First-principles data

Q: What does r2SCAN ΔSCF on HSE06 geometries give for a Si atom (bonded to 3 O at 1.74 to 1.93 Å; 3.2 Å from the defect's centre; 1.1 Å into the amorphous SiO2 from the interface) at an O vacancy with 2 La in place of Hf and Zr beside it (charge -2; 0.8 Å into the orthorhombic Hf0.5Zr0.5O2 from the interface) in a stack of orthorhombic Hf0.5Zr0.5O2(100) on amorphous SiO2 (remark: atoms' shifts narrowly missed their lab check; one small model of the interface; the alloy is an ordered stand-in; the frozen core made Si's shifts 12% too large in test molecules)?
A: The Si 2p CLS vs. the same atom with the defect absent is -2.35 eV.

Task: estimate the PBEsol ΔSCF on HSE06 geometries result for a Si atom (bonded to 4 Si at 2.35 Å; 2.7 Å from the defect's centre; 7.1 Å into the Si from the Si/SiO2 interface at the channel's lower face) at interstitial H (charge -1; 7.4 Å into the Si from the Si/SiO2 interface at the channel's lower face) in a stack of ZrO2/SiO2/(001) Si heterostructure (remark: atoms' shifts narrowly missed their lab check; one small model of the interface; the frozen core made Si's shifts 12% too large in test molecules).
Answer: Si 2p CLS vs. the same atom with the defect absent -0.38 eV, initial-state contribution to the Si 2p core-level shift relative to the same atom without the defect -0.35 eV and final-state component of the Si 2p CLS vs. the same atom in the defect-free cell -0.03 eV

Task: estimate the PBEsol ΔSCF on HSE06 geometries result for a Si atom (bonded to 4 N at 1.66 to 1.76 Å; 3.4 Å from the defect's centre; 3.3 Å into the amorphous Si3N4 from the interface at the N face (000-1) of GaN) at an N vacancy (charge -1; 4.0 Å into the amorphous Si3N4 from the interface at the N face (000-1) of GaN) in a stack of Si3N4/GaN (polar faces) (remark: atoms' shifts narrowly missed their lab check; one small model of the interface; a bond of the stack has broken; the frozen core made Si's shifts 12% too large in test molecules).
Answer: Si 2p CLS vs. the same atom with the defect absent -0.31 eV, initial-state contribution to the Si 2p core-level shift relative to the same atom without the defect -0.28 eV and final-state component of the Si 2p CLS vs. the same atom in the defect-free cell -0.03 eV

Q: What does r2SCAN ΔSCF on HSE06 geometries give for a Si atom (bonded to 4 O at 1.60 to 1.73 Å; 2.3 Å from the defect's centre; 1.1 Å into the amorphous SiO2 from the Si/SiO2 interface at the channel's lower face) at interstitial H (charge +1; 1.5 Å into the amorphous SiO2 from the Si/SiO2 interface at the channel's lower face) in a stack of HfO2/SiO2/(110) Si heterostructure (remark: atoms' shifts narrowly missed their lab check; one small model of the interface; the frozen core made Si's shifts 12% too large in test molecules; includes this model's interface dipole)?
A: The silicon 2p core-electron binding energy relative to its average inside the Si with the defect absent is 4.48 eV.

Q: What does r2SCAN ΔSCF give for Pt_Si in zinc-blende SiGe (an ordered alloy, charge +2, atom: Si with 4 Ge at 2.39 to 2.42 Å, 4.0 Å from the defect) (remark: such values missed their lab check; one k-point can split like atoms by about 0.3 eV; the frozen core may make Si's shifts 10 to 20% too large)?
A: The change in silicon 2p binding energy from its perfect-crystal value is 0.40 eV, the Si 2p initial-state CLS vs. defect-free bulk is 0.45 eV and the core-hole screening component of the silicon 2p XPS chemical shift vs. the defect-free crystal is -0.05 eV.

Q: What does r2SCAN ΔSCF on HSE06 geometries give for a Si atom (bonded to 3 O at 1.62 to 1.68 Å and 1 Si at 2.60 Å; 1.4 Å from the defect's centre; 3.2 Å into the amorphous SiO2 from the interface) at an O vacancy (charge 0; 3.4 Å into the amorphous SiO2 from the interface) in a stack of monoclinic HfO2(001)/amorphous SiO2 stack (remark: atoms' shifts narrowly missed their lab check; one small model of the interface; the frozen core made Si's shifts 12% too large in test molecules)?
A: The ΔBE(Si 2p) vs. the interior mean of defect-free amorphous SiO2 is -0.44 eV.

Q: What does PBEsol ΔSCF on HSE06 geometries give for a Si atom (bonded to 1 O at 1.63 Å, 1 F at 1.77 Å and 2 Si at 2.32 Å; bonded to the added F; 1.1 Å into the Si from the interface) at a regular Si-Si bond with added F (charge +1; 0.2 Å into the amorphous SiO2 from the interface) in a stack of SiO2 on Si(001) (remark: atoms' shifts narrowly missed their lab check; one small model of the interface; the frozen core made Si's shifts 12% too large in test molecules)?
A: The silicon 2p core-electron binding energy relative to its average inside the Si with the defect absent is 2.56 eV, the Si 2p core-level shift in the initial-state approximation, relative to the average for atoms inside the silicon in the absence of the defect is 2.12 eV and the contribution of final-state effects to ΔE_B(Si 2p), measured from the mean E_B inside the Si without the defect is 0.44 eV.

Q: What does r2SCAN ΔSCF give for Si_La-F_O in hexagonal La2O3 (charge +2, on the O site with 6 La at 2.73 Å, atom: Si with 4 O at 1.65 to 1.68 Å, part of the defect) (remark: such values missed their lab check; the frozen core may make Si's shifts 10 to 20% too large)?
A: The Si 2p core-level binding energy shift relative to substitutional Si on the La site in charge state +1 is 0.09 eV, the initial-state component of the Si 2p XPS chemical shift, referenced to silicon substituting for lanthanum in the +1 charge state is 0.09 eV and the final-state contribution to the Si 2p core-level shift relative to Si on the La site in charge state +1 is 0.00 eV.

Q: What does PBEsol ΔSCF on HSE06 geometries give for a Si atom (bonded to 2 O at 1.64 to 1.67 Å, 1 C at 1.94 Å and 1 Si at 2.50 Å; 1.4 Å from the defect's centre; 1.3 Å into the amorphous SiO2 from the interface at the C face (000-1) of 4H-SiC) at an O vacancy (charge 0; 1.7 Å into the amorphous SiO2 from the interface at the C face (000-1) of 4H-SiC) in a stack of SiO2/4H-SiC (polar faces, model 3) (remark: atoms' shifts narrowly missed their lab check; one small model of the interface; the frozen core made Si's shifts 12% too large in test molecules)?
A: The Si 2p CLS vs. the same atom with the defect absent is -0.66 eV, the initial-state contribution to the Si 2p core-level shift relative to the same atom without the defect is -0.19 eV and the final-state component of the Si 2p CLS vs. the same atom in the defect-free cell is -0.47 eV.

Q: What does HSE06 ΔSCF give for a Si atom (bonded to 1 O at 1.68 Å and 3 Si at 2.32 to 2.36 Å; bonded to the added O; 1.0 Å into the Si from the interface) at a Si dangling bond (backed by three Si, a centre of the Pb family) with added OH (charge 0; 0.7 Å into the Si from the interface) in a stack of Si4O5N2 layer on the (001) surface of silicon (remark: atoms' shifts narrowly missed their lab check; one small model of the interface; the frozen core made Si's shifts 12% too large in test molecules)?
A: The silicon 2p core-electron binding energy relative to its average inside the Si with the defect absent is 0.60 eV.

Task: estimate the r2SCAN ΔSCF on HSE06 geometries result for a Si atom (bonded to 1 O at 1.66 Å, 1 N at 1.73 Å and 2 Si at 2.33 to 2.37 Å; bonded to the added N; 0.6 Å into the Si from the interface) at a Si dangling bond (backed by two Si and one O) with added NH2 (charge 0; 0.4 Å into the amorphous HfO2 from the interface) in a stack of HfO2 layer on the (001) surface of silicon (remark: atoms' shifts narrowly missed their lab check; one small model of the interface; the frozen core made Si's shifts 12% too large in test molecules).
Answer: silicon 2p core-electron binding energy relative to its average inside the Si with the defect absent 1.43 eV

Q: What does HSE06 ΔSCF on r2SCAN geometries give for K_i-C_O in alpha-quartz SiO2 (charge -1, atom: Si with 3 O at 1.64 to 1.68 Å and 1 C at 1.75 Å, part of the defect) (remark: such values missed their lab check; the frozen core may make Si's shifts 10 to 20% too large)?
A: The change in silicon 2p binding energy from its perfect-crystal value is -1.99 eV.

Task: estimate the PBEsol ΔSCF on HSE06 geometries result for a Si atom (bonded to 1 O at 1.62 Å and 3 N at 1.72 to 1.79 Å; bonded to the added O; 3.1 Å into the amorphous Si3N4 from the interface) at interstitial O (charge 0; 2.4 Å into the amorphous Si3N4 from the interface) in a stack of SiO2-covered Si3N4 (remark: atoms' shifts narrowly missed their lab check; one small model of the interface; atoms move off their sites; the frozen core made Si's shifts 12% too large in test molecules).
Answer: Si 2p CLS vs. the same atom with the defect absent 0.24 eV, initial-state contribution to the Si 2p core-level shift relative to the same atom without the defect 0.13 eV and final-state component of the Si 2p CLS vs. the same atom in the defect-free cell 0.11 eV

Q: What does PBEsol ΔSCF on HSE06 geometries give for a Si atom (bonded to 3 Si at 2.36 Å and 1 Ge at 2.40 Å; 4.1 Å from the defect's centre; 7.6 Å into the Si0.75Ge0.25 from the interface) at interstitial H (charge +1; 8.2 Å into the Si0.75Ge0.25 from the interface) in a stack of pseudomorphic silicon on Si0.75Ge0.25(001) (remark: atoms' shifts narrowly missed their lab check; one small model of the interface; the frozen core made Si's shifts 12% too large in test molecules)?
A: The ΔE_B(Si 2p) with respect to the mean E_B inside the Si0.75Ge0.25 without the defect is 0.24 eV, the silicon 2p chemical shift excluding final-state screening, referred to the average photoemission line inside the Si0.75Ge0.25 without the defect is 0.25 eV and the screening contribution to the Si 2p core-level shift, referenced to the average inside the Si0.75Ge0.25 without the defect is -0.01 eV.

Task: estimate the r2SCAN ΔSCF on HSE06 geometries result for a Si atom (bonded to 2 Si at 2.35 Å and 1 Ge at 2.55 Å; 2.0 Å from the defect's centre; 7.9 Å into the Si0.75Ge0.25 from the interface) at a Si vacancy (charge 0; 8.9 Å into the Si0.75Ge0.25 from the interface) in a stack of SiO2/Si0.75Ge0.25(001) system with the in-plane lattice parameter fixed to that of Si (remark: atoms' shifts narrowly missed their lab check; one small model of the interface; the alloy is an ordered stand-in; the frozen core made Si's shifts 12% too large in test molecules; not converged with the cell's size).
Answer: Si 2p CLS vs. the same atom with the defect absent -0.10 eV

Task: estimate the PBEsol ΔSCF on HSE06 geometries result for a Si atom (bonded to 1 N at 1.76 Å and 3 Si at 2.35 to 2.47 Å; 1.3 Å from the defect's centre; 0.7 Å into the Si from the interface) at an O vacancy (charge 0; 0.5 Å into the amorphous Si2N2O from the interface) in a stack of Si2N2O layer on the (001) surface of silicon (remark: atoms' shifts narrowly missed their lab check; one small model of the interface; the frozen core made Si's shifts 12% too large in test molecules).
Answer: silicon 2p core-electron binding energy relative to its average inside the Si with the defect absent 0.72 eV, Si 2p core-level shift in the initial-state approximation, relative to the average for atoms inside the silicon in the absence of the defect 0.44 eV and contribution of final-state effects to ΔE_B(Si 2p), measured from the mean E_B inside the Si without the defect 0.28 eV

Task: estimate the PBEsol ΔSCF on HSE06 geometries result for a Si atom (bonded to 4 N at 1.66 to 1.82 Å; 2.3 Å from the defect's centre; 4.6 Å into the amorphous Si3N4 from the interface) at interstitial H (charge +1; 3.3 Å into the amorphous Si3N4 from the interface) in a stack of Si3N4 layer on the (111) surface of silicon (remark: atoms' shifts narrowly missed their lab check; one small model of the interface; the frozen core made Si's shifts 12% too large in test molecules; includes this model's interface dipole).
Answer: silicon 2p core-electron binding energy relative to its average inside the Si with the defect absent 2.99 eV, Si 2p core-level shift in the initial-state approximation, relative to the average for atoms inside the silicon in the absence of the defect 1.57 eV and contribution of final-state effects to ΔE_B(Si 2p), measured from the mean E_B inside the Si without the defect 1.42 eV

Q: What does PBEsol ΔSCF on r2SCAN geometries give for Si on Al's site next to Si on Al's site in zinc-blende AlAs (space group F-43m) (charge 0, atom: Si with 4 As at 2.34 to 2.41 Å, part of the defect) (remark: such values missed their lab check; one k-point can split like atoms by about 0.3 eV; the frozen core may make Si's shifts 10 to 20% too large)?
A: The Si 2p core-level binding energy shift relative to substitutional Si on the Al site in charge state +1 is -0.50 eV.

Task: estimate the HSE06 ΔSCF result for a Si atom (bonded to 3 Si at 2.35 to 2.42 Å; 2.1 Å from the defect's centre; 2.0 Å into the Si from the interface) at a Si vacancy (charge -2; 3.4 Å into the Si from the interface) in a stack of epi-Si0.5Ge0.5 on (001) Si with no strain relaxation (remark: atoms' shifts narrowly missed their lab check; one small model of the interface; the frozen core made Si's shifts 12% too large in test molecules).
Answer: Si 2p CLS vs. the same atom with the defect absent -0.92 eV

Q: What does PBEsol ΔSCF on r2SCAN geometries give for V_B-Si_B in cubic BAs (space group F-43m, No. 216) (charge -2, atom: Si with 4 As at 2.26 to 2.30 Å, part of the defect) (remark: such values missed their lab check; one k-point can split like atoms by about 0.3 eV; the frozen core may make Si's shifts 10 to 20% too large)?
A: The Si 2p core-level binding energy shift relative to substitutional Si on the B site in charge state +1 is -1.35 eV.

Q: What does HSE06 ΔSCF give for a Si atom (bonded to 3 O at 1.58 to 1.60 Å and 1 H at 1.60 Å; bonded to the added H; 1.9 Å into the amorphous SiO2 from the interface at the Ga face (0001) of GaN) at an O vacancy with added H (charge +1; 0.9 Å into the amorphous SiO2 from the interface at the Ga face (0001) of GaN) in a stack of SiO2/GaN (polar faces) (remark: atoms' shifts narrowly missed their lab check; one small model of the interface; the frozen core made Si's shifts 12% too large in test molecules)?
A: The Si 2p CLS vs. the same atom with the defect absent is 0.79 eV.

Q: What does r2SCAN ΔSCF give for Si on Al's site next to a vacancy of O in rhombohedral LaAlO3 (space group R-3c) (charge +1, atom: Si with 5 O at 1.81 to 1.83 Å, part of the defect) (remark: such values missed their lab check; the frozen core may make Si's shifts 10 to 20% too large)?
A: The Si 2p core-level binding energy shift relative to substitutional Si on the Al site in charge state +1 is -1.08 eV, the initial-state component of the Si 2p XPS chemical shift, referenced to silicon substituting for aluminum in the +1 charge state is -0.38 eV and the final-state contribution to the Si 2p core-level shift relative to Si on the Al site in charge state +1 is -0.70 eV.

Q: What does r2SCAN ΔSCF give for a Si atom (bonded to 3 O at 1.61 to 1.67 Å and 1 Si at 2.51 Å; 1.2 Å from the defect's centre; 3.5 Å into the amorphous SiO2 from the electrode's outer plane) at an O vacancy (3.8 Å into the amorphous SiO2 from the electrode's outer plane) in a stack of Ru(0001)/a-SiO2/Ru(0001) (+1.1 O/nm²) (remark: atoms' shifts narrowly missed their lab check; one small model of the interface; the frozen core made Si's shifts 12% too large in test molecules)?
A: The Si 2p CLS vs. the same atom with the defect absent is -0.89 eV.

Q: What does PBEsol ΔSCF on r2SCAN geometries give for Si_N-Si_N in β-Si3N4 (charge -2, on the N site with 3 Si at 1.73 to 1.74 Å, atom: Si with 3 Si at 2.15 to 2.20 Å, part of the defect) (remark: such values missed their lab check; the frozen core may make Si's shifts 10 to 20% too large)?
A: The change in silicon 2p binding energy from its perfect-crystal value is -5.22 eV.